{"compound": "Mg3MnTe4", "space_group": "P-4m2", "system": "neutral Mn vacancy, 32-atom cell", "method": "LDA", "theoretical widest band gap in the vicinity of the Fermi level [eV]": 0.934, "theoretical E_gap (HOMO-LUMO) [eV]": 0.000}
{"compound": "Ca₃Se₄Sr", "space_group": "Pm3̄m", "method": "PBEsol", "theoretical band gap [eV]": 1.9}
{"compound": "CNTi₂ (110)", "space_group": "P4/mmm", "system": "8.6 Å film", "method": "r²SCAN", "E_vac − E_F [eV]": 3.4}
{"compound": "CsRb₃ (110)", "space_group": "Fm3̄m", "system": "16.0 Å film", "method": "r²SCAN", "theoretical band gap [eV]": 0.0}
{"compound": "Al₅As₂P₃ (010)", "space_group": "Imm2", "system": "9.8 Å film", "method": "HSE06@PBE", "CBM depth below vacuum [eV]": 4.4}
{"compound": "alpha-germanium(II) telluride (112̄0)", "space_group": "R3m", "system": "8.3 Å film", "method": "PBE0@PBE", "theoretical band gap [eV]": 1.5, "lab value": "bulk GeTe (R3m): optical gap 0.8 eV (crystalline, approximate absorption edge, probably Burstein-shifted above the true gap)"}
{"compound": "Fe3CoPtNi", "space_group": "P3m1", "system": "neutral Co-on-Fe antisite (next to 3 Co, 6 Fe, 3 Ni and 2 Pt), 36-atom cell, from the pure elements", "method": "PET-OMat-S (machine-learned potential)", "formation energy [eV]": -0.1}
{"compound": "GeSiTi₂", "space_group": "C2/m", "method": "LDA", "formation energy from the elements [eV per atom]": -0.6}